Calculated properties

When Ag6In5Ga in Immm is calculated with r2SCAN meta-GGA, the absorption of a small sphere in water (400 to 700 nm) is 11 μm²/μm³ and the absorption of a small sphere in water (700 to 1350 nm) is 1.6 μm²/μm³. When Ni2Si3 in P63/mmc is calculated with r2SCAN meta-GGA, the absorption of a small sphere in water (400 to 700 nm) is 13 μm²/μm³ and the absorption of a small sphere in water (700 to 1350 nm) is 8.2 μm²/μm³. When monoclinic Ag₂Mg₃Y in C2/m is calculated with r2SCAN meta-GGA, the absorption of a small sphere in water (400 to 700 nm) is 20 μm²/μm³ and the absorption of a small sphere in water (700 to 1350 nm) is 4.1 μm²/μm³. When monoclinic Ga₂PtLa₂ in C2/m is calculated with r2SCAN meta-GGA, the absorption of a small sphere in water (400 to 700 nm) is 23 μm²/μm³ and the absorption of a small sphere in water (700 to 1350 nm) is 5.8 μm²/μm³. When cubic GaZnPtIr in F4̄3m is calculated with r2SCAN meta-GGA, the absorption of a small sphere in water (400 to 700 nm) is 20 μm²/μm³ and the absorption of a small sphere in water (700 to 1350 nm) is 6.7 μm²/μm³. We ran r2SCAN meta-GGA on tetragonal ZnNbTi in P4/nmm and found that its absorption of a small sphere in water (400 to 700 nm) is 13 μm²/μm³ and its absorption of a small sphere in water (700 to 1350 nm) is 3.1 μm²/μm³. We ran r2SCAN+rVV10 on cubic Ir₄InTe₈ in F4̄3m and found that its absorption of a small sphere in water (400 to 700 nm) is 12 μm²/μm³ and its absorption of a small sphere in water (700 to 1350 nm) is 4.7 μm²/μm³. We ran r2SCAN meta-GGA on rhombohedral Au₉Ag₂Ca in R3̄m and found that its absorption of a small sphere in water (400 to 700 nm) is 26 μm²/μm³ and its absorption of a small sphere in water (700 to 1350 nm) is 4.7 μm²/μm³. We ran r2SCAN+rVV10 on orthorhombic YBa₃Se₄ in Cmmm and found that its absorption of a small sphere in water (400 to 700 nm) is 1.1 μm²/μm³ and its absorption of a small sphere in water (700 to 1350 nm) is 21 μm²/μm³. We ran r2SCAN meta-GGA on cubic Ti₂PdS₄ in Fd3̄m and found that its absorption of a small sphere in water (400 to 700 nm) is 23 μm²/μm³ and its absorption of a small sphere in water (700 to 1350 nm) is 5.5 μm²/μm³. We ran r2SCAN meta-GGA on hexagonal GaCuHf in P6̄m2 and found that its absorption of a small sphere in water (400 to 700 nm) is 15 μm²/μm³ and its absorption of a small sphere in water (700 to 1350 nm) is 4.3 μm²/μm³. We ran r2SCAN meta-GGA on orthorhombic AgPtLaCa in Amm2 and found that its absorption of a small sphere in water (400 to 700 nm) is 23 μm²/μm³ and its absorption of a small sphere in water (700 to 1350 nm) is 8.0 μm²/μm³. When orthorhombic RuSc in Imma is calculated with r2SCAN meta-GGA, the absorption of a small sphere in water (400 to 700 nm) is 11 μm²/μm³ and the absorption of a small sphere in water (700 to 1350 nm) is 3.8 μm²/μm³. We ran r2SCAN meta-GGA on orthorhombic Ag₂Y₃Ca in Pmc2₁ and found that its absorption of a small sphere in water (400 to 700 nm) is 25 μm²/μm³ and its absorption of a small sphere in water (700 to 1350 nm) is 7.0 μm²/μm³. When monoclinic Au₆Cu₂Pd in C2/m is calculated with r2SCAN meta-GGA, the absorption of a small sphere in water (400 to 700 nm) is 25 μm²/μm³ and the absorption of a small sphere in water (700 to 1350 nm) is 4.1 μm²/μm³. When orthorhombic NiScSi₂ in Immm is calculated with r2SCAN meta-GGA, the absorption of a small sphere in water (400 to 700 nm) is 12 μm²/μm³ and the absorption of a small sphere in water (700 to 1350 nm) is 5.5 μm²/μm³.